Computed values

## a shorted capacitor of tetragonal (P4mm) KNbO3 (001) between Co-ended CoAl(001) electrodes, 16 cation planes thick, ending in NbO2 below and KO above, CsCl-type CoAl strained to fit the film, abrupt single-domain model, polarized toward the top interface
PBEsol on r²SCAN+rVV10 geometries results
remark: the same calculation in HSE06 missed its lab check; carriers spilled into the film in r2SCAN+rVV10, so barriers and fields reflect a pinned band edge, not the interface
electron injection barrier at the electrode from which the polarization points away: 0.29 eV
Schottky barrier for electrons ΦBn (P toward the contact): -0.24 eV
φBp at the interface where P points from the electrode into the film: 1.26 eV
hole injection barrier at the electrode to which the polarization points: 1.78 eV

## MFM capacitor at V = 0 (film: Pca21 ZrO₂ (001), both electrodes: Ta (110)), monodomain film of 8 cation layers, body-centered cubic tantalum strained to match it, abrupt interfaces, cubic fluorite as the nonpolar reference
LDA on r²SCAN+rVV10 geometries results
remark: the same calculation in HSE06 missed its lab check
electron injection barrier at the electrode from which the polarization points away: 0.75 eV
Schottky barrier for electrons ΦBn (P toward the contact): 1.16 eV